Calculated properties

bilayer of BiTeBr (Br-Bi-Te from the bottom) on BiTeBr (Te-Bi-Br from the bottom) midway between AbC AbC and AbC BcA stacking, registry given bottom first, anions in caps by optB86b-vdW (remark: not checked against measurements; sensitive to the choice of valence shells) -> stacking energy relative to AbC AbC 20.55 meV per unit cell, interlayer distance between facing atomic planes 3.107 Å
a bilayer of HfSSe (Se-Hf-S from the bottom) on HfSSe (S-Hf-Se from the bottom) in AbC BcA stacking, sites lettered from the bottom, anions in capitals by optB86b-vdW (remark: not checked against measurements; sensitive to the choice of valence shells) -> stacking energy relative to AbC AbC 27.79 meV per unit cell, interlayer distance between facing atomic planes 3.203 Å
parallel bilayer of CdI2-type ZnBr2 on PtSe2 midway between AbC AbC and AbC BcA stacking, anion positions in capital letters, lowest plane first, strained to remove the lattice mismatch by HSE06-D3(BJ) on r2SCAN+rVV10 geometries (remark: not checked against measurements; sensitive to the layer spacing, which this method didn't relax) -> stacking energy relative to AbC AbC 21.42 meV per unit cell
HfSe₂ with a parallel CdCl₂ layer on top in AbC CaB stacking, anion positions in capital letters, lowest plane first, strained to remove the lattice mismatch by rev-vdW-DF2 (remark: not checked against measurements; sensitive to the choice of valence shells) -> stacking energy relative to AbC AbC 64.22 meV per unit cell, interlayer distance between facing atomic planes 3.641 Å